First-principles data

tetragonal H2SiO [I-4] by r²SCAN+D4 → formation energy per atom -1.1 eV/atom
tetragonal Hf2ZrO6 [P42/nmc] by DFT (r2SCAN) → ρ_calc 9.00 g cm⁻³, energy above the convex hull of competing phases 41 meV/atom, energy of cohesion 7.68 eV/atom